Computed values

| Formula | Symmetry | Theory | Result |
|---|---|---|---|
| Li2TeS4 | I-42m | optPBE-vdW | mean electron mass 1.57 m_e |
| Ca4Hf3RuO12 | P4/mmm | PBEsol+DMFT | largest lasting moment of a d shell in the paramagnet 1.450 μB; largest instantaneous moment of a d shell 1.933 μB; mass enhancement of the quasiparticles 3.651 |